Simulation summary

RPBE//r²SCAN+rVV10 predicts that a neutral Te atom on Ge's site in clean strained-Ge (001) surface (2×1, −3.0% in-plane strain) (A = 1.20 nm² per surface cell) (remark: r2SCAN+rVV10 missed its lab check; includes a rearrangement of the surface; may include the trapping of the dopant's carrier) has an E(top layer) − E(layer 9) of -3.14 eV and a segregation energy from the ninth to the fourth atomic layer (under a dimer row), negative if favourable of -1.27 eV.
RPBE predicts that a Ga dangling bond (backed by three N) near the interface of SiO2 on the polar faces of Al0.25Ga0.75N (0.6 Å into the Al0.25Ga0.75N from interface 1, the metal face, (0001), of Al0.25Ga0.75N against SiO2, total charge 0, reaction: Ga-H → bare Ga + H on a nearby anion) (remark: one path at one site in one model; no saddle lies above both ends; not checked against measurements) has a barrier for the forward reaction of 1.90 eV.
DFT-PBEsol gives an individual rhenium adatom on the surface of monolayer 1T-HfS2 (remark: the same calculation in r2SCAN+rVV10 missed its lab check on metal adatoms) an adatom adsorption energy, E_ads = E(slab+atom) − E(slab) − E(atom) of -5.166 eV.
DFT-HSE06 gives carbon incorporated on the oxygen sublattice in c-indium sesquioxide (spin magnetic moments of 0 and 1 μB in charge states +6 and +5, respectively) (remark: it has rearranged away from the named sites; one charge is never the lowest (negative U); an unsure charge correction; the host also self-traps holes; such energies were too low in their lab check) a vertical emission energy for radiative capture of a hole by the defect in charge state +5 of 0.87 eV.
ωB97M-V/SMD//B3LYP-D4 predicts that the aqueous cleavage of the Si-N bond of the silicon oxynitride cluster model Si(OSiH3)3-NHSiH3 by two HF (3 extra explicit H2O, [preassociated etchant] = 1 M, associative mechanism) (remark: this method missed its lab check; the change with temperature is unreliable; ωB97M-V's Si-N barriers are far below those from measured etch rates) has a Gibbs free energy barrier at 80 °C (largest rise from the reactants or any preceding minimum) of 57.5 kJ mol⁻¹ and a decadic logarithm of the Eyring–Polanyi rate per bond in s⁻¹ at 80 °C with the pre-formed etchant complex at 1 mol dm⁻³ of 4.4.
DFT-r2SCAN predicts that an O atom (bonded to 3 In and 1 Ga at 1.87 to 2.56 Å) in non-crystalline In–Ga–Zn oxide with [In]:[Ga]:[Zn] = 10:1:1 (defect-free quenched configuration #6) (remark: such values missed their lab check; a learned potential made the glass) has a C_Q (e²qQ/h) of ¹⁷O of 3.38 MHz and a quadrupolar asymmetry parameter ηQ of 0.26.
HISS predicts that an O vacancy with added 2 F near the interface of SiO2 on Si0.75Ge0.25(001) strained to Si (in the amorphous SiO2, 0.4 Å away from interface 1) (remark: one site in one model; shallow levels aren't counted) has a lowest-energy charge state over the entire Si0.75Ge0.25 bandgap of 0.00 e.
RPBE on r²SCAN geometries predicts that iron incorporated on the zirconium sublattice in zirconium diboride (No. 191) (remark: not checked against measurements; may not be converged with the cell's size) has a heat of solution of iron (references: bulk Fe and bulk Zr) of 3.80 eV.
DFT-HSE06 predicts that a complex of carbon incorporated on the oxygen sublattice and magnesium incorporated on the zirconium sublattice in monoclinic zirconium oxide (No. 14) (lowest-energy configuration for each charge state) (remark: not checked against measurements) has a relaxation volume in charge state +4 with the Fermi level at the valence band maximum of 12.5 Å³, a trace of the relaxation volume tensor for q = +4, EF at the CBM of 10.2 Å³, a ∂E^f/∂ε_biax, (001) plane, tensile ε > 0, q = +4, EF = VBM of -60 meV/% and a linear coefficient of E_f(ε) for uniaxial stress in the [100] direction, ε > 0 in tension, charge state +4, εF at the VBM of 38 meV/%.
LAK on r²SCAN geometries predicts that an O atom (bonded to 1 In, 1 Ga and 2 Zn; 3.34 Å from the defect) at an O vacancy (charge +2; the missing O was bonded to 2 In and 2 Zn; nearest metals In at 2.0 Å, In at 2.2 Å, Zn at 2.6 Å, Zn at 2.9 Å and Zn at 3.1 Å) in non-crystalline In–Ga–Zn oxide with [In]:[Ga]:[Zn] = 3:1:1 (remark: such values missed their lab check; a learned potential made the glass; includes a lasting rearrangement of the glass) has a C_Q (e²qQ/h) of ¹⁷O of -1.91 MHz.
DFT-PBEsol predicts that the band of the bend of OH bonded to two Al (mixed with the Si-O stretch of O bonded to two Al and Si; the 2nd highest in wavenumber of 3 such; one mode per cell) at the reacting site before the step O-SiMe3* + Al2Me6 → O-Al2Me5* + SiMe4 (earlier: SiMe3(NMe2) binds at O-H and loses NMe2 as HNMe2) on surface-hydroxylated α-Al2O3(0001) with bridge-bonded OH at an areal density of 15.3 nm⁻² (in-plane cell area of 1.4 nm²) (remark: not checked against measurements; rough, from few k-points) has an IR intensity per cell summed over both in-plane directions of 310 km/mol.
HSE06 on r²SCAN+rVV10 geometries predicts that La,Ta:HfO2, orthorhombic Pbcn, 6.25% La + 6.25% Ta on cation sites (polar-phase (001) in-plane lattice, ε∥ = -2%, this phase in its lowest-energy epitaxial orientation, single quasirandom Hf28La2Ta2O64 supercell) (remark: not checked against measurements) has a relative energy (polar Pca2_1 film = 0) of -50.2 meV per formula unit.